Computed values

Ni5ZnSe8 in F-43m, no. 216; DFT-HSE06; max abs(m) in Ni atomic spheres: 1.27 Bohr magnetons; max abs(m) in Se atomic spheres: 0.15 Bohr magnetons
CrF3·3H2O in R3m, no. 160; DFT-HSE06; max abs(m) in Cr atomic spheres: 2.42 Bohr magnetons
FeCoMg30O32 in P4/mmm, no. 123; DFT-HSE06; max abs(m) in Fe atomic spheres: 3.47 Bohr magnetons; max abs(m) in Co atomic spheres: 2.62 Bohr magnetons
Ba2NdMoO6 in C2/m; DFT-HSE06 (remark: 4f moments left out); max abs(m) in Mo atomic spheres: 0.50 Bohr magnetons